DFT results

cesium rubidium cadmium fluoride (CsRb2CdF5) in Immm (-2.25% biaxial (100) strain at constant perpendicular cell length) was studied in HSE06, where its avg. NN distance rNN equals 2.439 Å, its shortest center-to-vertex distance in the Rb coordination polyhedron equals 2.679 Å and its longest Rb bond length in the first coordination shell equals 2.924 Å.
U2O2Cl5 in Cmmm was studied in MACE-MPA-0 (machine-learned potential), where its heat of formation equals -2.38 eV atom⁻¹. Experimentally, U2O2Cl5 (phase not stated) has a formation enthalpy of -2197.4 kJ/mol (single crystal, 298.15 K, solution calorimetry).
Mg2YSbO6 in R3 (at the lattice parameters of Mg2YBiO6) was studied in PBEsol, where its calculated band gap Eg equals 3.23 eV.
In5P2As2Sb in C2 was studied in MACE-MPA-0 (machine-learned potential), where its lowest zone-center optical phonon frequency (negative if imaginary) equals 58.68 cm-1.